DFT results

amorphous In-Ga-Zn-O (In:Ga:Zn = 1:2:1), Zn atom (neighbours O at 1.90, 1.93, 2.01 and 2.13 Å; nearest metal Ga at 2.96 Å; 6.19 Å from the defect) at an O vacancy holding one H (charge 0; as H on metal; the missing O was bonded to 1 In and 2 Ga; nearest metals Ga at 1.8 Å, Ga at 2.3 Å, Ga at 3.1 Å, In at 3.4 Å and Ga at 3.5 Å) | r2SCAN meta-GGA (remark: not checked against measurements; a learned potential made the glass; the isotropic part lacks core polarization; this form is never the stable one in HSE06) | A$_{iso}$(⁶⁷Zn): 12.6 MHz | smallest-magnitude principal component of the zinc-67 hyperfine interaction: 11.3 MHz | ⁶⁷Zn HFC tensor principal value of intermediate magnitude: 12.1 MHz | largest-magnitude ⁶⁷Zn A-tensor principal component: 14.3 MHz